Computed values

An O atom (bonded to 4 In; 2.70 Å from the defect) at interstitial H (charge +1; as a hydroxyl; nearest metals In at 2.5 Å, In at 2.7 Å, In at 2.9 Å, In at 3.0 Å and In at 3.1 Å) in amorphous In-Ga oxide (In:Ga = 3:1) was studied in r²SCAN (remark: such values missed their lab check; a learned potential made the glass), where its ¹⁷O C_Q equals 1.12 MHz and its asymmetry ηQ of the quadrupole coupling tensor equals 0.13.